Within DFT-PBEsol, SrCa3Au4Sb4 in Fmm2 (remark: doubtful: the cell and its end members may not have kept one structure) is found to have a mixing energy relative to SrAuSb and CaAuSb in the P-6m2 structure of 5.322 meV/atom.